DFT results

formula, symmetry, method, result
Cr-Fe-Rh compound CrFeRh, I4mm, DFT-r2SCAN, Cr 3d PDOS at EF (states/eV/Cr atom) 0.21; Fe 3d PDOS at EF (states/eV/Fe atom) 0.11; Rh 4d PDOS at EF (states/eV/Rh atom) 0.14
SrPtAuIn, R3m, DFT-r2SCAN, Sr 4d PDOS at EF (states/eV/Sr atom) 0.28; Pt 5d PDOS at EF (states/eV/Pt atom) 0.23; Au 5d PDOS at EF (states/eV/Au atom) 0.070; In 5s PDOS at EF (states/eV/In atom) 0.063; In 5p PDOS at EF (states/eV/In atom) 0.73
Ba-Au-Bi compound Ba6Au3Bi, P21/m, DFT-r2SCAN, Ba 5d PDOS at EF (states/eV/Ba atom) 0.63; Au 5d PDOS at EF (states/eV/Au atom) 0.020; Bi 6s PDOS at EF (states/eV/Bi atom) 0.019; Bi 6p PDOS at EF (states/eV/Bi atom) 0.24
Y3ScRu8, R3m, DFT-r2SCAN, Y 4d PDOS at EF (states/eV/Y atom) 0.23; Sc 3d PDOS at EF (states/eV/Sc atom) 0.26; Ru 4d PDOS at EF (states/eV/Ru atom) 1.10
Mn-Rh-Ga compound MnRh6Ga5, Cmmm, DFT-r2SCAN, Mn 3d PDOS at EF (states/eV/Mn atom) 0.14; Rh 4d PDOS at EF (states/eV/Rh atom) 0.22; Ga 4s PDOS at EF (states/eV/Ga atom) 0.010; Ga 4p PDOS at EF (states/eV/Ga atom) 0.096
SrAgGa4, Cmcm, DFT-r2SCAN, Sr 4d PDOS at EF (states/eV/Sr atom) 0.23; Ag 4d PDOS at EF (states/eV/Ag atom) 0.052; Ga 4s PDOS at EF (states/eV/Ga atom) 0.065; Ga 4p PDOS at EF (states/eV/Ga atom) 0.22
Sr-Au-Ga compound SrAu2Ga2, I4/mmm, DFT-r2SCAN, Sr 4d PDOS at EF (states/eV/Sr atom) 0.58; Au 5d PDOS at EF (states/eV/Au atom) 0.11; Ga 4s PDOS at EF (states/eV/Ga atom) 0.067; Ga 4p PDOS at EF (states/eV/Ga atom) 0.58
SrYIn, P4/nmm, DFT-r2SCAN, Sr 4d PDOS at EF (states/eV/Sr atom) 0.19; Y 4d PDOS at EF (states/eV/Y atom) 0.51; In 5s PDOS at EF (states/eV/In atom) 0.008; In 5p PDOS at EF (states/eV/In atom) 0.54
SmOs4B4, P42/n, DFT-r2SCAN, Sm 5d PDOS at EF (states/eV/Sm atom) 0.33; Os 5d PDOS at EF (states/eV/Os atom) 1.27; B 2p PDOS at EF (states/eV/B atom) 0.19
Li-Zr-Pd compound LiZrPd, P4/nmm, DFT-r2SCAN, Zr 4d PDOS at EF (states/eV/Zr atom) 0.62; Pd 4d PDOS at EF (states/eV/Pd atom) 0.11
Y3Ag2Ga4, C2/m, DFT-r2SCAN, Y 4d PDOS at EF (states/eV/Y atom) 0.75; Ag 4d PDOS at EF (states/eV/Ag atom) 0.060; Ga 4s PDOS at EF (states/eV/Ga atom) 0.021; Ga 4p PDOS at EF (states/eV/Ga atom) 0.21
nickel ruthenium silicide (NiRuSi), Pnma, DFT-r2SCAN, Ni 3d PDOS at EF (states/eV/Ni atom) 0.65; Ru 4d PDOS at EF (states/eV/Ru atom) 1.11; Si 3p PDOS at EF (states/eV/Si atom) 0.12
La-Ag-In compound La2AgIn3, Pmm2, DFT-r2SCAN, La 5d PDOS at EF (states/eV/La atom) 0.97; La 4f PDOS at EF (states/eV/La atom) 0.077; Ag 4d PDOS at EF (states/eV/Ag atom) 0.049; In 5s PDOS at EF (states/eV/In atom) 0.016; In 5p PDOS at EF (states/eV/In atom) 0.33
lithium manganese titanium sulfide (Li4MnTi3S8), R-3m, DFT-r2SCAN, Mn 3d PDOS at EF (states/eV/Mn atom) 0.021; Ti 3d PDOS at EF (states/eV/Ti atom) 0.89; S 3p PDOS at EF (states/eV/S atom) 0.074
ScNb3Fe8, R3m, DFT-r2SCAN, Sc 3d PDOS at EF (states/eV/Sc atom) 0.32; Nb 4d PDOS at EF (states/eV/Nb atom) 1.32; Fe 3d PDOS at EF (states/eV/Fe atom) 0.52
Ca-Pt-Au-Ga compound Ca2Pt3AuGa4, P-4m2, DFT-r2SCAN, Ca 3d PDOS at EF (states/eV/Ca atom) 0.42; Pt 5d PDOS at EF (states/eV/Pt atom) 0.30; Au 5d PDOS at EF (states/eV/Au atom) 0.12; Ga 4s PDOS at EF (states/eV/Ga atom) 0.077; Ga 4p PDOS at EF (states/eV/Ga atom) 0.51